DFT results

At the DFT-PBE level, the (10-10) surface of PtCuSn2 (space group No. 164) (slab thickness = 10.6 Å) shows an E_vac − E_F of 4.39 eV.
At the DFT-PBEsol level, the (110) surface of CrCo (space group No. 123) (slab thickness = 8.6 Å) (remark: doubtful) shows a surface energy of 3.65 J/m^2.
According to BLYP, the (010) surface of NiCuAl2 (space group No. 8) (slab thickness = 8.7 Å) (remark: doubtful: it includes the strain energy of another functional's geometry) has a surface energy of 1.23 J/m^2.
According to DFT (r2SCAN), a neutral Ta vacancy (site 1 of 2) in Ta3WN4 (space group P-6m2) (32-atom cell) has an average nearest-neighbor outward relaxation at the defect site of 0.064 angstrom and a maximum change in position of a host atom of 0.105 angstrom.
According to PBE+D3(BJ), Ga4Se2STe3 (space group No. 8) has an average volume per atom of 23.9 Å^3/atom.
According to DFT (LDA), AuSn2In2 (space group No. 21) has an average DOS within approximately ±0.4 eV of the Fermi level of 0.404 states/eV per atom.
According to DFT-PBEsol, Fe4Co6MnNi5 (space group No. 69) has a magnetic moment of 1.62 Bohr magnetons per atom.
At the PET-OMat-S (machine-learned potential) level, the (100) surface of Ni3Fe (space group No. 59) (slab thickness = 4.1 Å) shows a surface energy of 2.03 J/m^2.